We ran DFT-r2SCAN on ordered Mg2.5Zn0.5Ga2 (space group P4/mmm) and found that its lattice parameter a is 3.288 angstrom, its unit-cell edge length c is 16.99 angstrom, its calculated density is 4.211 g/cm^3, its avg. NN distance r_NN is 2.872 angstrom and its min. internuclear distance is 2.840 angstrom.